DFT results

* Ge2NiSc2 (C2/m): r2SCAN meta-GGA magnetisation 0.081 T, spin polarisation at Fermi level 43 %
* LaO4ScSr (I4mm): HSE06 hybrid DFT theoretical band gap 4.84 eV
* NpRh2Si2 (I4/mmm): r2SCAN meta-GGA largest spin moment within a sphere 3.64 μB
* MgP2Pt2Y (P63/mmc): r2SCAN meta-GGA wavelength (dip in reflectance) 420 nm, reflectance (dip in reflectance) 28 %
* As2O8Rb3Y (P-3m1): HSE06 hybrid DFT theoretical band gap 5.76 eV
* Au4In4Sr3 (Immm): r2SCAN meta-GGA shear modulus 22.9 GPa, Young's modulus 60.9 GPa, Poisson ratio 0.33, density 8.93 g/cm³, hydrostatic bulk modulus 60.1 GPa, universal anisotropy index 1.1
* diindium trisulfide (Cmc21): r²SCAN+rVV10 electron mass (along a) 0.18 m_e, electron mass (along c) 0.19 m_e, electron mass (along b) 0.20 m_e
* TaS2Br2 (P-1): r²SCAN+rVV10 electron mass (at 10° from [110]) 0.68 m_e, electron mass (at 2° from [1−10]) 2.8 m_e, electron mass (at 9° from the normal to the ab plane) 8.5 m_e
* Sr2MgIr4Ga3 (P-4m2): r2SCAN meta-GGA nearest neighbours (Ir–Ga) 2.50 Å, nearest neighbours (Mg–Ir) 2.58 Å, nearest neighbours (Sr–Ga) 3.28 Å
* PtRh5Ta6 (Immm): r2SCAN meta-GGA states at the Fermi level 0.67 per eV per atom
* AuCu3Sn (P213): r2SCAN meta-GGA mean Bader basin volume (Cu) 13.2 Å³, mean Bader basin volume (Au) 20.5 Å³, mean Bader basin volume (Sn) 18.3 Å³
* Br5KPb2 (I4/mcm): r²SCAN+rVV10 bulk over shear modulus 1.81, longitudinal sound speed 2.57 km/s, transverse sound speed 1.45 km/s, mean sound speed 1.61 km/s, Debye temperature 153 K, minimum lattice thermal conductivity 0.31 W/(m K)
* AsCrMn2N (I-42m): r2SCAN meta-GGA plasma frequency 2.86 eV, rms Fermi velocity 3.60 ×10⁵ m/s, resistivity times mean free path 22.9 ×10⁻¹⁶ Ω m², lowest plasma frequency 1.24 eV, highest plasma frequency 3.39 eV, resistivity times mean free path along best axis 16.7 ×10⁻¹⁶ Ω m²
* AlGa2Sr2 (C2/m): r2SCAN meta-GGA nearest neighbours (Ga–Ga) 2.51 Å, nearest neighbours (Ga–Al) 2.55 Å, nearest neighbours (Sr–Ga) 3.31 Å
* Rb3PtO2 (Pnnm): r²SCAN+rVV10 nearest neighbours (Pt–O) 1.94 Å, nearest neighbours (Rb–O) 2.68 Å
* AlCNa2O7P (P21/m): r²SCAN shifted to the HSE06 gap refractive index at 589 nm (along b) 1.48, refractive index at 589 nm (at 15° from a) 1.54, refractive index at 589 nm (at 13° from c) 1.57
* CaCuGaNi (R3m): r2SCAN meta-GGA colour CIELAB (L*) 77, colour CIELAB (a*) 2, colour CIELAB (b*) 4, colour CIELAB (C*) 5
* Sr2CoReO6 (P21/c): r²SCAN+U Curie temperature 82 K, mean field temperature 131 K, Curie Weiss temperature -117 K, magnon bandwidth 85 meV, spin wave stiffness 120 meV Å², exchange stiffness 0.78 pJ/m
* AgScSe2 (P-421m): r²SCAN + SOC r2SCAN gap with the coupling 0.80 eV
* Ru4ZnZr5 (P4/mmm): r2SCAN meta-GGA permittivity at 633 nm (ε1) 2.9, permittivity at 633 nm (ε2) 25
* HfNb2Pd5Pt4 (I4/mmm): r2SCAN meta-GGA unscreened plasma energy of free electrons 4.11 eV, least unscreened plasma energy over polarisations 3.28 eV, lowest plasmon 21.94 eV, sunlight absorbed by an opaque piece 45 %, daylight through a 10 nm film 16 %, width of hyperbolic range 0.00 eV
* B2K3Nb3O12 (P-62m): HSE06 hybrid DFT theoretical band gap 3.47 eV
* AgIrO6Te (P-31c): r2SCAN meta-GGA gap slope with pressure -21.3 meV/GPa, theoretical gap slope with log volume 1.36 eV, theoretical least direct gap slope with log volume 1.64 eV, log moment slope with log volume 1.71, hydrostatic bulk modulus 63.9 GPa
* CoF6LiMg (P42nm): HSE06 hybrid DFT sizes of the largest moments within atomic spheres (Co) 3.21 μB, sizes of the largest moments within atomic spheres (F) 0.12 μB
* NiP4 (P21/c): r2SCAN meta-GGA electrons per atom (filled shells, Ni 3d) 8.8, band centre from the Fermi level (filled shells, Ni 3d) -2.99 eV, electrons per atom (filled shells, P 3p) 3.4, band centre from the Fermi level (filled shells, P 3p) -5.41 eV
* C12H8CuN4O2 (P21): r²SCAN+rVV10 other spins edge below the valence band top 0.06 eV, other spins edge above the conduction band bottom 1.10 eV
* IrPd2Sc4Sn (R-3m): r2SCAN meta-GGA bulk modulus 117 GPa
* Gd2Ti3Ge4 (Pnma): r2SCAN meta-GGA mean Bader basin volume (Gd) 17.8 Å³, mean Bader basin volume (Ti) 12.0 Å³, mean Bader basin volume (Ge) 25.0 Å³
* CsKSSe2Si (C2/m): r²SCAN+rVV10 energy above hull 5 meV/atom, cohesive energy 3.72 eV/atom, density 3.37 g/cm³
* AlHfIrMg (F-43m): r2SCAN meta-GGA gap slope with pressure 16.8 meV/GPa, theoretical gap slope with log volume -2.65 eV, theoretical least direct gap slope with log volume -2.27 eV, hydrostatic bulk modulus 157 GPa
* F5O2Pb2V (P-1): HSE06 hybrid DFT theoretical least direct gap 3.94 eV, theoretical band gap with spin-orbit coupling 3.83 eV, theoretical least direct gap with spin-orbit coupling 3.90 eV
* CaMnF4 (P4/nbm): r²SCAN+U gap slope with pressure 25.9 meV/GPa, theoretical gap slope with log volume -1.96 eV, theoretical least direct gap slope with log volume -2.66 eV, log moment slope with log volume 0.06, hydrostatic bulk modulus 75.9 GPa